- rhombohedral CrCl3 (space group R-3), sheet, 2 layers: DFT-LDA valence band maximum below the vacuum level 6.63 eV
- PtN2O2 (space group R-3m), substitutional palladium impurity at the platinum site, 1 of 7 replaced: r2SCAN+rVV10 cell parameter a 3.126 Å, avg. dopant–NN distance (6 neighbors) 2.028 Å, ΔV/V (per-atom volumes) -0.151 %